crystal, space group, method, remark, result
Al2Pd5Ba, Immm, r2SCAN meta-GGA, "metallic, and in good metals electrons carry most of the heat", "K/μ 2.35; P-wave velocity V_P 4.25 km/s; transverse wave speed c_T 2.22 km/s; mean sound speed 2.48 km/s; Debye temperature T_D 279 K; κ_ph,min 0.69 W/mK"
AlGa2ScO6, C2/c, r2SCAN meta-GGA, -, first-order pressure coefficient of the electronic gap 32.8 meV/GPa; computed slope of E_g versus the natural logarithm of volume -5.95 eV; computed change in the smallest direct energy gap per unit volumetric strain -6.03 eV; incompressibility K 181 GPa
AgSeH, Ama2, r2SCAN shifted to the HSE06 gap, -, RI at 589 nm (along a) 2.42; index of refraction along b at a wavelength of 589 nm 2.71; refractive index n in the crystallographic c direction at λ = 589 nm 2.66
Cr2Mn3C2, C2/c, r2SCAN meta-GGA, -, magnetic moment at the Cr site -2.03 μ_B; magnetic moment at the C site -0.08 μ_B
Pu2RbF7, Cmmm, r2SCAN+U, -, shortest Pu–F distance 2.28 Å; shortest Rb–F distance 3.18 Å
CuPd, R-3m, r2SCAN meta-GGA, -, average interband contribution to Im(ε) in the 800–2500 nm range 29
Pd3NiZr2HfAs4, Pm, r2SCAN meta-GGA, -, volume 17.7 Å³/atom
Al6Hf6N, Fd-3m, r2SCAN meta-GGA, -, shear elastic modulus 96.3 GPa; modulus of elasticity in tension 234 GPa; Poisson ratio 0.21; volumetric mass density 9.30 g cm⁻³; incompressibility K 137 GPa; Ranganathan–Ostoja-Starzewski anisotropy index 0.05
Ti4Te5S, C2/m, r2SCAN meta-GGA, -, mean net atomic charge of Ti from Bader analysis 1.44 e; mean net atomic charge of Te from Bader analysis -0.80 e; mean net atomic charge of S from Bader analysis -1.76 e
ZnPt5As, P4/mmm, r2SCAN meta-GGA, -, absolute value of the nuclear quadrupole coupling constant of arsenic 22.6 MHz; highest zero-field quadrupole resonance frequency of the As nuclei 11.3 MHz
Ta2Ba4O9, P-3c1, r2SCAN meta-GGA, -, V_zz at the Ta nucleus 8.76 ×10²¹ V/m²; electric field gradient asymmetry η at the tantalum nucleus 0.00; absolute value of the nuclear quadrupole coupling constant of tantalum 671 MHz; highest zero-field quadrupole resonance frequency of the Ta nuclei 144 MHz
PdTiZr, I4mm, r2SCAN meta-GGA, -, absolute value of the nuclear quadrupole coupling constant of titanium 8.88 MHz; highest zero-field quadrupole resonance frequency of the Ti nuclei 1.90 MHz; V_zz at the Pd nucleus -7.05 ×10²¹ V/m²; electric field gradient asymmetry η at the palladium nucleus 0.00; absolute value of the nuclear quadrupole coupling constant of palladium 113 MHz; highest zero-field quadrupole resonance frequency of the Pd nuclei 33.8 MHz